DFT results

HSE06 (relaxed in HSE06) predicts that O-site vacancy in amorphous quaternary In–Ga–Zn–O, In:Ga:Zn = 5:1:6 (remark: a learned potential made the glass; not checked against measurements) has an inter-sample standard deviation of the long-range activation barrier for migration from the deepest site, charge state +2 of 0.17 eV.
HSE predicts that O-site vacancy in amorphous quaternary In–Ga–Zn–O, In:Ga:Zn = 1:1:2 (remark: a learned potential made the glass; not checked against measurements) has an inter-sample standard deviation of the long-range activation barrier for migration from the deepest site, charge state +2 of 0.16 eV.
DD-PBE0 predicts that hydrogen interstitial (H_i) in a-InGaZnO4 quenched at a rate of 3 K/ps (remark: a learned potential made the glass; the activation energy is too high, to judge by measurements) has an inter-sample standard deviation of the long-range activation barrier for migration from the deepest site, charge state +1 of 0.09 eV.
HSE06 (relaxed in HSE06) gives H interstitial in amorphous In-Al-Zn-O (In:Al:Zn = 3:1:2) (remark: a learned potential made the glass; the activation energy is too high, to judge by measurements on In-Ga-Zn oxides) an inter-sample standard deviation of the long-range activation barrier for migration from the deepest site, charge state +1 of 0.15 eV.